Formula, Space group, System, Theory, CBM depth below vacuum [eV], experiment
Mg3O11Ta6(0001) surface, #164, "top layer Mg, then 3 O, from the bulk band edges", DFT-HSE06, 2.4, -
Sr4Te3Se, P2/c, "(10-1) surface, ending in Sr4Te3Se over Sr4Te3Se, from the bulk band edges", DFT-HSE06, 2.4, -
cristobalite-type BAsO4, I-4, "(100) surface, ending in O over O, from the bulk band edges", DFT-HSE06, 4.4, -
CdF7RbZr(110) surface, #63, "top layer a half layer of Rb, then F, from the bulk band edges", DFT-r2SCAN, 2.3, -
As3In5S3(110) surface, #25, "top layer a half layer of In, then S, from the bulk band edges", r2SCAN+rVV10, 4.9, -
CaV2O6·4H2O(001) surface, #2, "top layer H, then H and O, from the bulk band edges", DFT-HSE06, 4.9, -
AlCu2InS3Se(010) surface, #1, "top layer Cu, then S, from the bulk band edges", DFT-r2SCAN, 4.3, -
MnSnGeO6, P42nm, "(110) surface, ending in 2 O over O, from the bulk band edges", r2SCAN+U, 6.1, -
CoInTiS3, P21/m, "(10-2) surface, ending in S (out of TiS) over Ti (out of TiS) and InS, from the bulk band edges", DFT-HSE06, 4.4, -
MgO, Fm-3m, "(210) surface, ending in MgO over MgO, from the bulk band edges", DFT-r2SCAN, -0.1, MgO (Fm-3m): electron affinity = 0.85 eV
AsBiMnO5(001) surface, #2, "top layer O, then As, from the bulk band edges", DFT-HSE06, 3.8, -
monoclinic barium bismuthate(20-1) surface, #12, "top layer a half layer of Bi, then 2 O, from the bulk band edges", DFT-r2SCAN, 3.1, -
AgAlSSe(110) surface, #24, "top layer S, then AgAl, from the bulk band edges", DFT-HSE06, 3.9, -
CoCr4NiS8(310) surface, #216, "top layer a half layer of S, then Cr (out of NiCoCr2), a half layer of S, a half layer of Cr2S4, a half layer of S, NiCoCr (out of NiCoCr2), a half layer of S and Cr2S4, from the bulk band edges", DFT-HSE06, 5.1, -
Ag2Ga2Se3Te(110) surface, #5, "top layer Ag, then Se, from the bulk band edges", r2SCAN+rVV10, 4.7, -
AlH2P3O10·2H2O(100) surface, #13, "top layer H, then H and 2 O, from the bulk band edges", r2SCAN+rVV10, 1.8, -